| Crystal | Space group | System | Theory | Remark | Result |
|---|---|---|---|---|---|
| HfTaSi | - | (100) film, about 11 Å thick (on the ordered crystal's own axes), with Nb for the outermost Ta | HSE06 hybrid DFT | - | E_vac − EF 4.07 eV |
| MnFeSnF₆ | #5 | - | HSE06 hybrid DFT | - | largest local spin magnetic moment μ_spin 4.454 μ_B |
| LaCuO₃ | #40 | (010) surface plane, 6.3 Å film | DFT (PBEsol) | - | electron affinity χ 4.08 eV |
| Ge₆SSe₄Te | #1 | neutral vacancy on the germanium sublattice (site 6 of 6), 24-atom cell | DFT (PBEsol) | - | average outward displacement of the defect's nearest neighbors 0.071 Å; maximum host-atom displacement 0.373 Å |
| FrNa2Li3P2 | R-3m | - | DFT (PBEsol) | - | ΔHf -0.38 eV per atom |
| NbFeSe₂ | #14 | - | rVV10 | without LO-TO splitting | highest optical phonon frequency at Γ 281 cm⁻¹ |
| RbGaHf₂O₆ | #123 | neutral vacancy on the oxygen sublattice (4-fold site), 30-atom cell, from the pure elements | r2SCAN meta-GGA | - | defect formation enthalpy ΔHf 2.28 eV |
| LiH₂N | - | neutral vacancy on the hydrogen sublattice in a sheet, 48-atom cell, from the pure elements | TM | doubtful: it includes the strain energy of another functional's geometry | defect formation enthalpy ΔHf 2.28 eV |
| Cd₂SnSiP₄ | #82 | (100) surface plane, 8.6 Å film | MS1 | - | theoretical Eg^dir 1.248 eV |
| TiCuSb | #139 | (001) surface plane, 13.4 Å film | vdW-DF2 | - | surface energy per unit area 0.48 J/m2 |
| H₄NF | #215 | - | HSE06 hybrid DFT | - | theoretical electronic band gap 8.68 eV |
| CaAl2Si2-type BaMg₂As₂ | #164 | (112̄0) surface plane, 6.7 Å film | HSE12s+SOC | - | electron affinity χ 2.92 eV |